| crystal | symmetry | case | theory | remark | result |
|---|---|---|---|---|---|
| hexagonal Ni3C (trinickel carbide) | P6322 | - | vdW-DF3-opt1 | - | DOS near E_F (about ±0.4 eV) 0.672 states/eV per atom |
| hexagonal PdAu6Sn | P-6m2 | neutral Au vacancy defect (site 2 of 2), 24-atom host supercell | DFT (PBEsol) | - | DOS near E_F (about ±0.4 eV) 0.347 states/eV per atom |
| cubic AlFe26 | Fm-3m | - | DFT (PBEsol) | doubtful | DOS near E_F (about ±0.4 eV) 1.373 states/eV per atom; spin polarization near E_F 0.47 %; maximum spin magnetic moment on a single atom 1.308 μ_B |
| tetragonal ordered MgHf0.5Zr0.5RhGa | P-4m2 | - | HSE06 hybrid DFT | - | DOS near E_F (about ±0.4 eV) 0.354 states/eV per atom |